DFT results

When Irᵢ in alpha-quartz silica (charge 0, spin 1/2, about C1 symmetry, nucleus: Si with 4 O at 1.61 to 1.63 Å, 2.67 Å from the atom with the most spin) is calculated with HSE06 hybrid DFT (remark: the isotropic part lacks core polarization), the weakest principal silicon-29 hyperfine coupling is -2.68 MHz, the median-magnitude eigenvalue of A(²⁹Si) is -3.35 MHz and the largest-magnitude principal value of the ²⁹Si hyperfine tensor is -4.89 MHz.
When C on Si's site next to Ge on Si's site in beta-Si3N4 in P63/m (charge +1, spin 1/2, about C1 symmetry, nucleus: Si with 4 N at 1.72 to 1.73 Å, 1.72 Å from the atom with the most spin) is calculated with HSE06 hybrid DFT (remark: the isotropic part lacks core polarization), the weakest principal silicon-29 hyperfine coupling is 29.0 MHz, the median-magnitude eigenvalue of A(²⁹Si) is 30.3 MHz and the largest-magnitude principal value of the ²⁹Si hyperfine tensor is 31.8 MHz.
When Be_Si in 4H-silicon carbide in P6₃mc (4H polytype, charge 0, spin 1, on the hexagonal site of Si, about Cs symmetry, nucleus: Si with 4 C at 1.87 to 1.90 Å, 1.87 Å from the atom with the most spin, mean of 2 alike, the higher in isotropic coupling's size of 2 such) is calculated with HSE06 hybrid DFT (remark: the isotropic part lacks core polarization), the weakest principal silicon-29 hyperfine coupling is 11.0 MHz, the median-magnitude eigenvalue of A(²⁹Si) is 13.7 MHz and the largest-magnitude principal value of the ²⁹Si hyperfine tensor is 14.5 MHz.
When the (Si_Hf–Y_Hf) defect complex in hafnium silicate in I4₁/amd (charge 0, spin 1/2, about Cs symmetry, nucleus: Si with 5 O at 1.72 to 1.83 Å and 1 Si at 2.51 Å, part of the defect, 2.72 Å from the atom with the most spin) is calculated with HSE06 hybrid DFT (remark: a lower, rearranged state exists; the isotropic part lacks core polarization), the weakest principal silicon-29 hyperfine coupling is 0.68 MHz, the median-magnitude eigenvalue of A(²⁹Si) is 0.79 MHz and the largest-magnitude principal value of the ²⁹Si hyperfine tensor is -0.89 MHz.